Simulation summary

Q: What does PBEsol on r2SCAN+rVV10 geometries give for a perovskite SrZrO<sub>3</sub> supercell of 8 formula units with 2 Zr replaced by Sc and 1 O removed (configuration: lowest-energy found, stress: none, space group: Pm, axes: pseudocubic (a ≤ b ≤ c)) (remark: not checked against measurements)?
A: The mean Born effective charge of Sr along a is 2.51 e, the mean Born effective charge of Sr along b is 2.44 e, the mean Born effective charge of Sr along c is 2.49 e, the mean Born effective charge of Zr along a is 5.92 e, the mean Born effective charge of Zr along b is 5.77 e and the mean Born effective charge of Zr along c is 5.74 e.

Q: What does PBEsol on r2SCAN+rVV10 geometries give for a SrZrO<sub>3</sub>-based perovskite alloy with 1 Mg on the Zr sublattice and 2 La on the Sr sublattice per 8 formula units (lowest-energy config. found, stress = 0, SG P1, pseudocubic a ≤ b ≤ c) (remark: not checked against measurements)?
A: The mean Born effective charge of Sr along a is 2.52 e, the mean Born effective charge of Sr along b is 2.58 e, the mean Born effective charge of Sr along c is 2.52 e, the mean Born effective charge of La along a is 3.82 e, the mean Born effective charge of La along b is 4.01 e and the mean Born effective charge of La along c is 4.33 e.